DFT (PBE) predicts that LaSeI (space group Pmmn, No. 59) has a calculated bandgap of 2.5 eV.
DFT (r2SCAN) gives intermetallic FeNiBe4 (space group P4/mmm, No. 123) an E_f of -0.2 eV/atom.
r²SCAN+rVV10 predicts that strontium cadmium arsenide (Sr2CdAs2) (space group Cmc2_1, No. 36) has a total magnetic moment per atom of 0.0 μ_B/atom.
r²SCAN+rVV10 gives BaInS2Cl (space group C222_1, No. 20) a V/N of 30 Å^3/atom.
r²SCAN+rVV10 predicts that La4O4Te3I4 (space group P2, No. 3) (remark: without LO-TO splitting) has a highest optical phonon frequency at Γ of 519 1/cm.
DFT (r2SCAN) predicts that Cs2NbSbO6 (space group C2/m, No. 12) has an E_f of -2.2 eV/atom.
r²SCAN+U+rVV10 gives molybdenum technetium chloride (MoTcCl7) (space group C2/m, No. 12) a total magnetic moment per atom of 0.0 μ_B/atom.
r²SCAN+rVV10 gives intermetallic Ni2Rh4Hg7Pb5 (space group Cm, No. 8) a rigidity modulus of 32 GPa and an elastic modulus of 84 GPa.
DFT (r2SCAN) predicts that barium aluminum hydride (BaAlH3) (space group Cmcm, No. 63) has a total magnetic moment per atom of 0.0 μ_B/atom.
DFT (r2SCAN) gives intermetallic ScCo2Al (space group Fm-3m, No. 225) (remark: the magnetic order is undecided) a total magnetic moment per atom of 0.0 μ_B/atom.
DFT (r2SCAN) predicts that LaBiIrO6 (space group P3) has an E_f of -1.7 eV/atom.
r²SCAN+U predicts that sodium iron bromide (Na2FeBr4) (space group Cmmm, No. 65) has an E_f of -1.4 eV/atom.